First-principles data

fcc Ar | LDA | theoretical smallest direct gap 8.383 eV [measured: band gap = 14.2 eV (fcc)]
BaSnF6 [Fm-3m, no. 225], biaxial ε_∥ = +1.6%, (111) plane | HSE | theoretical smallest direct gap 8.102 eV | energy relative to the unstrained cell 0.839 meV/atom | mean in-plane stress, positive in tension 0.384 GPa